Simulation summary

[ωB97M-V/SMD//B3LYP-D4] first transition state in the aqueous cleavage of the Ge-N bond of Ge(OH)3-NH2 (a cluster model of the oxidised surface of a nitride of Ge) by HF2⁻, 3 further explicit waters, etchant at 1 mol/L, associative path; at this point: Ge-F forms: Wiberg bond order (WBO) of the germanium–nitrogen bond to the leaving group = 0.55, IAO-derived charge of the germanium center = 1.74 e, partial charge on the leaving nitrogen from intrinsic atomic orbital analysis = -0.75 e, Wiberg index of the developing Ge···F bond = 0.09
[ωB97M-V/SMD//B3LYP-D4] first intermediate in the aqueous cleavage of the Ge-N bond of Ge(OH)3-NHGeH3 (a cluster model of germanium oxynitride) by F⁻, 3 further explicit waters, etchant at 1 mol/L, associative path; at this point: adduct: Wiberg bond order (WBO) of the germanium–nitrogen bond to the leaving group = 0.78, IAO-derived charge of the germanium center = 1.69 e, partial charge on the leaving nitrogen from intrinsic atomic orbital analysis = -1.05 e, Wiberg bond index of the newly formed Ge–F bond = 0.38
[ωB97M-V/SMD//B3LYP-D4] first intermediate in the aqueous cleavage of the Ge-N bond of Ge(OH)3-NHGeH3 (a cluster model of germanium oxynitride) by HF2⁻, 3 further explicit waters, etchant at 1 mol/L, associative path; at this point: adduct: Wiberg bond order (WBO) of the germanium–nitrogen bond to the leaving group = 0.49, IAO-derived charge of the germanium center = 1.73 e, partial charge on the leaving nitrogen from intrinsic atomic orbital analysis = -0.87 e, Wiberg bond index of the newly formed Ge–F bond = 0.48
[ωB97M-V/SMD//B3LYP-D4] third intermediate in the aqueous cleavage of the Ge-N bond of Ge(OH)3-NH2 (a cluster model of the oxidised surface of a nitride of Ge) by F⁻, 3 further explicit waters, etchant at 1 mol/L, associative path; at this point: adduct: Wiberg bond order (WBO) of the germanium–nitrogen bond to the leaving group = 0.40, IAO-derived charge of the germanium center = 1.69 e, partial charge on the leaving nitrogen from intrinsic atomic orbital analysis = -0.75 e, Wiberg bond index of the newly formed Ge–F bond = 0.46